Calculated properties

compound & method & remark & n(1550 nm) \\
\hline
a-In$_{13}$Ge$_{49}$Te$_{38}$ & r2SCAN with HSE06's shift & a learned potential made the glass & 4.775 \\
a-Sb$_{55}$P$_8$Se$_{25}$S$_{12}$ & r2SCAN with HSE06's shift & a learned potential made the glass & 4.599 \\
a-Ge$_{10}$As$_{15}$Se$_{69}$S$_6$ & r2SCAN with HSE06's shift & a learned potential made the glass & 2.546 \\
a-Ge$_{40}$Sb$_{14}$Te$_{46}$ & r2SCAN with HSE06's shift & a learned potential made the glass & 5.051 \\
a-Ge$_{16}$Se$_{70}$S$_{14}$ & r2SCAN with HSE06's shift & a learned potential made the glass & 2.405 \\
amorphous As18Ge15Se67 & r2SCAN with HSE06's shift & a learned potential made the glass & 2.585 \\
amorphous As19Se67Te14 & r2SCAN with HSE06's shift & a learned potential made the glass & 3.100 \\
a-Ge$_{12}$Te$_{49}$Se$_{39}$ & r2SCAN with HSE06's shift & a learned potential made the glass & 3.760 \\
a-Ge$_{28}$Sb$_{31}$Te$_{26}$Se$_{15}$ & r2SCAN with HSE06's shift & a learned potential made the glass & 4.995 \\
a-Ge$_{49}$Te$_{11}$Se$_{40}$ & r2SCAN with HSE06's shift & a learned potential made the glass & 3.908 \\
a-Ge$_{35}$Sb$_{32}$Te$_{33}$ & r2SCAN with HSE06's shift & a learned potential made the glass & 5.384 \\
amorphous Sb21Te59S20 & r2SCAN with HSE06's shift & a learned potential made the glass & 4.546 \\